DFT results

At the HSE06+D3(BJ) level, a V_O carrying 2 extra H atoms near the amorphous HfO2/single-layer WS2 interface (1.1 Å from interface 1 on the amorphous HfO2 side) (remark: one site in one model; the passivant doesn't stay bonded at the defect; the defect moves or rebonds away from this site; this method missed its lab check) shows an Et − EV (+4/+2, ML WS2) of 1.64 eV.